{"formula": "intermediate species in the vapor-phase ligand exchange of InF3 with AlCl3 producing InClF2 and AlCl2F", "case": "total spin 0, having both the existing and the new bonds", "xc": "ωB97X-D3(BJ)", "In-F bond length (bond that breaks during the reaction) [angstrom]": 2.14, "Mayer bond order of the In–F bond broken in the reaction": 0.30, "Al-Cl bond length (bond that breaks during the reaction) [angstrom]": 2.29, "Mayer bond order of the Al–Cl bond broken in the reaction": 0.70, "r(In–Cl) for the bond made in the reaction [angstrom]": 2.43, "Mayer bond order for the indium–chlorine bond established in the course of the reaction": 0.56}
{"formula": "InF3 + CH3 → InF2 + CH3F TS (abstraction, gas phase)", "case": "doublet PES", "xc": "ωB97X-D3(BJ)", "breaking In–F bond length [angstrom]": 2.06, "breaking-bond In-F MBO": 0.54, "r(C–F) for the bond being formed [angstrom]": 1.89, "Mayer bond order of the incipient C···F bond": 0.24}
{"formula": "product complex for the gas-phase ligand-exchange reaction InF3 + SiH2Cl2 → InClF2 + SiH2ClF", "case": "spin singlet", "xc": "ωB97X-D3(BJ)", "In-F bond length (bond that breaks during the reaction) [angstrom]": 4.68, "Mayer bond order of the In–F bond broken in the reaction": 0.00, "Si-Cl bond length (bond that breaks during the reaction) [angstrom]": 4.94, "Mayer bond order of the Si–Cl bond broken in the reaction": 0.00, "r(In–Cl) for the bond made in the reaction [angstrom]": 2.27, "Mayer bond order for the indium–chlorine bond established in the course of the reaction": 1.08}
{"formula": "gas-phase reaction InF3 + HCOOH → In(HCOO)F2 + HF", "xc": "ωB97X-D3(BJ)", "R_In–F (reacting bond in reactant 1) [angstrom]": 1.92, "Mayer bond order of the reacting In-F bond in the first reactant": 0.91, "Hirshfeld stockholder charge of the first reactant's indium atom [e]": 0.99, "H–O interatomic distance for the bond undergoing reaction in the second reactant [angstrom]": 0.97, "MBO(H–O) for the reacting bond in the second reactant": 0.95}
{"formula": "gaseous InF3", "case": "name: indium trifluoride", "xc": "ωB97X-D3(BJ)", "In–F interatomic distance (central atom to ligand) [angstrom]": 1.921, "θ(F–In–F) [deg]": 120}
{"formula": "gaseous InF3(NHMe2)⁻", "case": "doublet, anion of: (dimethylamine)trifluoroindium", "xc": "ωB97X-D3(BJ)", "In–F interatomic distance (central atom to ligand) [angstrom]": 2.084, "R_In–N [angstrom]": 2.412, "min ∠F-In-F [deg]": 111, "largest angle subtended at In by two F atoms [deg]": 118, "F-In-N bond angle (min.) [deg]": 77, "widest angle at indium between In–F and In–N bonds [deg]": 79}
{"formula": "gaseous InF3(C2H4)⁻", "case": "doublet, anion of: (ethylene)trifluoroindium", "xc": "ωB97X-D3(BJ)", "In–F interatomic distance (central atom to ligand) [angstrom]": 2.007, "minimum In–C distance between central atom and ligand [angstrom]": 2.202, "center-to-ligand d_max(In–C) [angstrom]": 3.018, "smallest C2H4-In-F angle [degrees]": 104, "largest C2H4-In-F angle [degrees]": 128, "θ(F–In–F) [deg]": 106}
{"formula": "gaseous InF(NH2)⁺", "case": "singlet, cation of: amidofluoroindium", "xc": "ωB97X-D3(BJ)", "R_In–F [angstrom]": 1.856, "R_In–N [angstrom]": 1.938, "F-In-N bond angle [deg]": 173}
{"formula": "InF3 + CH3 → InF2 + CH3F (abstraction, gas phase)", "xc": "ωB97X-D3(BJ)", "R_In–F (reacting bond in reactant 1) [angstrom]": 1.92, "Mayer bond order of the reacting In-F bond in the first reactant": 0.91, "Hirshfeld stockholder charge of the first reactant's indium atom [e]": 0.99}
{"formula": "insertion InF3(g) + SiCl2(g) → In(SiCl2F)F2(g)", "xc": "ωB97X-D3(BJ)", "product In-F distance for the bond that was broken [angstrom]": 3.40, "residual In···F Mayer bond order in the product after cleavage of that bond": 0.00, "In-Si distance in the product (new bond) [angstrom]": 2.51, "MBO(In–Si) for the new bond in the product": 0.90, "Si-F distance in the product (new bond) [angstrom]": 1.59, "MBO(Si–F) for the new bond in the product": 1.18}
{"formula": "gaseous InF(OH)⁺", "case": "singlet, cation of: fluoro(hydroxo)indium", "xc": "ωB97X-D3(BJ)", "R_In–F [angstrom]": 1.850, "R_In–O [angstrom]": 1.880, "F-In-O bond angle [deg]": 174}
{"formula": "gas-phase conversion of InF3 to In(SiH3)F2 via silylation by SiH4 with release of HF", "xc": "ωB97X-D3(BJ)", "R_In–F (reacting bond in reactant 1) [angstrom]": 1.92, "Mayer bond order of the reacting In-F bond in the first reactant": 0.91, "Hirshfeld stockholder charge of the first reactant's indium atom [e]": 0.99, "H–Si interatomic distance for the bond undergoing reaction in the second reactant [angstrom]": 1.48, "MBO(H–Si) for the reacting bond in the second reactant": 0.96}